Computed values

Cl_O defect in a-In-Ga-Zn-O with a cation ratio of In:Ga:Zn = 1:1:2, at an O site originally bonded to In at 2.04 Å, Zn at 2.07 Å, Zn at 2.10 Å, In at 2.17 Å by HISS (remark: a learned potential made the glass; not checked against measurements; one site in one model; includes a lasting rearrangement of the glass) => reaction energy of filling the O vacancy (negative if favourable) (from ½Cl2, charge 0 when empty and +1 when filled, Fermi level at the conduction band minimum) -2.37 eV